{"compound": "CoCu5Ni2", "space_group": "R3m, #160", "system": "(11-20) facet, slab thickness = 6.2 Å", "method": "r2SCAN+rVV10", "electronic density of states near the Fermi level (within about 0.2 eV) [states/eV per atom]": 0.542, "spin polarisation in the vicinity of the Fermi level [%]": -46.95, "largest local spin magnetic moment μ_spin [Bohr magnetons]": 2.146}
{"compound": "anti-B-sesquioxide-type magnesium nitride", "system": "(100) facet, slab thickness = 15.3 Å", "method": "TASK", "VBM depth below vacuum [eV]": 3.83}
{"compound": "GaIn3S2Se2", "space_group": "Cm, #8", "system": "neutral missing In atom (v_In) (next to 1 Ga, 1 S and 2 Se), 24-atom host supercell", "method": "rVV10", "total magnetization of the cell [Bohr magnetons]": 0.906, "largest local spin magnetic moment μ_spin [Bohr magnetons]": 0.164}
{"compound": "Al2NP", "space_group": "Cm, #8", "system": "Ge-on-P substitution (Ge_P) (site 1 of 2), site fraction 1/8", "method": "DFT (LDA)", "remark": "doubtful", "computed widest DOS gap near the Fermi level E_F [eV]": 0.335}
{"compound": "HfPd2Pt", "space_group": "P4/mmm, #123", "system": "Cu-on-Pd substitution (Cu_Pd), 25% Cu-doped", "method": "AM05", "electronic density of states near the Fermi level (within about 0.4 eV) [states/eV per atom]": 0.713}
{"compound": "Rh3Ti", "space_group": "P6_3/mmc, #194", "system": "(0001) facet, slab thickness = 10.8 Å", "method": "DFT-PBEsol", "electronic density of states near the Fermi level (within about 0.2 eV) [states/eV per atom]": 0.939}
{"compound": "CGeSi2", "space_group": "Cm, #8", "system": "neutral Ge-on-Si antisite defect (Ge_Si) (site 8 of 8), 48-atom host supercell", "method": "DFT-PBEsol", "remark": "doubtful: the cell isn't fully relaxed", "electronic density of states near the Fermi level (within about 0.4 eV) [states/eV per atom]": 0.219}
{"compound": "Se5TeZn6", "space_group": "P31m, #157", "system": "neutral missing Zn atom (v_Zn) (site 2 of 3), 36-atom host supercell", "method": "mTASK", "remark": "doubtful", "total magnetization of the cell [Bohr magnetons]": 0.206, "largest local spin magnetic moment μ_spin [Bohr magnetons]": 0.045}
{"compound": "LiC2HO2", "space_group": "P-1, #2", "method": "HISS", "computed band gap [eV]": 5.10}
{"compound": "Ag4La5Y", "space_group": "P4/mmm, #123", "system": "(110) facet, slab thickness = 10.6 Å", "method": "r2SCAN+rVV10+SOC", "electronic density of states near the Fermi level (within about 0.2 eV) [states/eV per atom]": 1.155}
{"compound": "Cr2NbW", "space_group": "P4/mmm, #123", "system": "neutral missing W atom (v_W), relative to the pure elements, supercell of 32 atoms", "method": "DFT (r2SCAN)", "defect formation enthalpy ΔH_f [eV]": 5.07}
{"compound": "CoCrAs2", "space_group": "Pmn21", "method": "HSEsol", "electronic density of states near the Fermi level (within about 0.4 eV) [states/eV per atom]": 0.305, "spin polarisation in the vicinity of the Fermi level [%]": 31.52, "largest local spin magnetic moment μ_spin [Bohr magnetons]": 2.906}
{"compound": "HgTeSe2", "system": "Sb substituting for Se in a sheet, 1 in 24", "method": "DFT (r2SCAN)", "total magnetization of the cell [Bohr magnetons]": 1, "largest local spin magnetic moment μ_spin [Bohr magnetons]": 0.100}
{"compound": "C2CoPu", "space_group": "Amm2, #38", "system": "(010) facet, slab thickness = 4.5 Å", "method": "rVV10", "workfunction [eV]": 3.97}
{"compound": "BiSiTe3", "system": "Ge-on-Bi substitution (Ge_Bi) in a sheet, site fraction 1/6", "method": "DFT (LDA)", "remark": "doubtful", "workfunction [eV]": 5.36}
{"compound": "SnGe2Si2", "space_group": "Imm2", "system": "neutral Sn vacancy (site 1 of 2), 30-atom cell, from the pure elements", "method": "hybrid DFT (HSE06)", "remark": "doubtful: it includes the strain energy of another functional's geometry", "defect formation enthalpy ΔH_f [eV]": 3.06}
{"compound": "CGeSi6", "space_group": "Amm2, #38", "system": "Sn-on-Si substitution (Sn_Si) (next to 1 C), site fraction 1/24", "method": "DFT (r2SCAN)", "substitutional energy [eV]": 0.82}
{"compound": "AgCoCu4", "space_group": "P4mm, #99", "system": "(110) facet, slab thickness = 7.3 Å", "method": "hybrid DFT (HSE06)", "computed band gap [eV]": 0.00}
{"compound": "CsHg2Te4Tl", "space_group": "I222, #23", "method": "DFT-PBEsol", "remark": "doubtful: two programs disagree under PBEsol", "extinction coefficient at 589 nm": 1.233}
{"compound": "Au3Cu7", "space_group": "C2/m", "system": "(100) surface, 13.3 Å film", "method": "DFT-PBEsol", "workfunction [eV]": 4.79}
{"compound": "Ga2MgN4Sn", "space_group": "Pm, #6", "system": "neutral missing Ga atom (v_Ga) (site 2 of 2), 32-atom host supercell", "method": "DFT (r2SCAN)", "average outward relaxation of the first-neighbor shell around the defect [angstrom]": 0.305, "maximum atomic displacement in the host lattice [angstrom]": 0.371}
{"compound": "Pd2SeS3", "space_group": "Pc", "system": "sheet, 3 layers", "method": "DFT (LDA)", "VBM depth below vacuum [eV]": 5.03}
{"compound": "Ca6FNSn2", "space_group": "I4/mmm, #139", "system": "Ge-on-Sn substitution (Ge_Sn), site fraction 1/6", "method": "DFT-PBEsol", "substitutional energy [eV]": 0.52}
{"compound": "Al3AsInP3", "space_group": "Pmm2, #25", "method": "r2SCAN+D4", "computed widest DOS gap near the Fermi level E_F [eV]": 1.701, "computed HOMO-LUMO energy gap ΔE_HL [eV]": 1.701}